{"compound": "Au₇LuCa₂P₃", "space_group": "No. 119", "method": "DFT-PBEsol", "enthalpy of formation [eV/atom]": -0.6}
{"compound": "WTiS₂Se₂", "space_group": "No. 164", "system": "biaxially strained by -0.5% in the (0001) plane", "method": "HSE06+D3(BJ)", "mean atomic volume [Å³/atom]": 18}
{"compound": "IrAsTe", "space_group": "Pca21", "system": "-2.25% uniaxial strain along [010], other dimensions held", "method": "DFT-PBEsol", "absorption edge at α = 10 μm⁻¹ [eV]": 1.756, "optical reflectivity at a wavelength of 589 nm [%]": 51.08, "RI at 589 nm": 5.730, "extinction coefficient κ (λ = 589 nm)": 1.249, "RI at 193 nm": 1.506, "extinction coefficient κ (λ = 193 nm)": 2.652}
{"compound": "TiZrSSe₃", "space_group": "No. 6", "method": "OFR2", "D(E) averaged from about 0.2 eV below to about 0.2 eV above EF [states/eV per atom]": 0.077}
{"compound": "PoSe3", "space_group": "Im-3m", "system": "+1.5% biaxial strain in the (001) plane", "method": "DFT-HSE06", "D(E) averaged from about 0.2 eV below to about 0.2 eV above EF [states/eV per atom]": 0.576, "avg. Fermi velocity vF [10⁵ m/s]": 12.29}
{"compound": "Al₃Ga₅As₈", "space_group": "No. 160", "system": "uniaxial strain ∥ [11-20]: -0.5%", "method": "DFT-PBEsol", "hole effective mass (harmonic mean over directions) [mₑ]": 0.136, "ΔE vs. the undeformed cell [meV atom⁻¹]": 0.220, "uniaxial normal stress (compression negative) [GPa]": -0.555}
{"compound": "WZrGe", "space_group": "No. 129", "method": "revTPSS", "D(E) averaged from about 0.2 eV below to about 0.2 eV above EF [states/eV per atom]": 0.640}
{"compound": "TlGaFe₆", "space_group": "No. 123", "system": "biaxially strained by -0.75% in the (001) plane", "method": "CHGNet 0.3.0 (machine-learned potential)", "remark": "doubtful: it relaxed to a cell whose proportions differ from the given one's by over 8%", "mean atomic volume [Å³/atom]": 13}
{"compound": "Ag₆SbPTe₆", "space_group": "No. 160", "method": "MACE-MPA-0 (machine-learned potential)", "remark": "without LO-TO splitting", "highest phonon wavenumber at q = 0 (without LO–TO splitting) [cm⁻¹]": 263}
{"compound": "PbSbSe₂I", "space_group": "No. 12", "method": "WC", "theoretical minimum direct band gap [eV]": 0.919}
{"compound": "GaPdZrLi", "space_group": "No. 215", "method": "WC", "remark": "doubtful: it includes the strain energy of another functional's geometry", "enthalpy of formation [eV/atom]": -0.5}
{"compound": "VNi7", "space_group": "Fm-3m", "system": "+2% biaxial strain in the (001) plane", "method": "DFT-r2SCAN", "remark": "doubtful", "theoretical electronic band gap [eV]": 0.0}